* RhIr (C2/m, monoclinic): r2SCAN mean Bader charge on rhodium atoms 0.10 e, mean Bader charge on iridium atoms -0.10 e
* MoPt5Zn4 (P4/mmm, tetragonal): r2SCAN bulk modulus B_0 212 GPa
* Sr2Cu3AgGe4 (P-4m2, tetragonal): r2SCAN d_NN(Cu–Ge) 2.46 Å, d_NN(Ag–Ge) 2.58 Å, d_NN(Sr–Ge) 3.27 Å
* VPt9Al2 (P4/mmm, tetragonal): r2SCAN C11 357 GPa, C12 197 GPa, C13 198 GPa, C33 355 GPa, C44 115 GPa, C66 120 GPa
* LiScTiO4 (Imma, orthorhombic): r2SCAN principal component of the electric field gradient at the lithium site 0.057 ×10²¹ V/m², η_Q(Li) 0.77, Li NQCC (absolute value) 0.055 MHz, Li NQR frequency ν_NQR (highest line) 0.030 MHz, principal component of the electric field gradient at the scandium site -3.48 ×10²¹ V/m², η_Q(Sc) 0.57
* Ag4In (I4/m, tetragonal): r2SCAN mean atomic volume 18.1 Å3/atom
* Ra2CmF8 (C2/m): r2SCAN nearest-neighbour distance d(Cm–F) 2.15 Å, d_NN(F–F) 2.42 Å, d_NN(Ra–F) 2.70 Å
* La8Ir3PtTe4 (R-3m, rhombohedral): r2SCAN+rVV10 La 5d orbital occupancy per atom 2.0, band center ε_5d − E_F of occupied La states -2.75 eV, La 4f orbital occupancy per atom 0.2, band center ε_4f − E_F of occupied La states -2.25 eV, Ir 5d orbital occupancy per atom 8.1, band center ε_5d − E_F of occupied Ir states -2.47 eV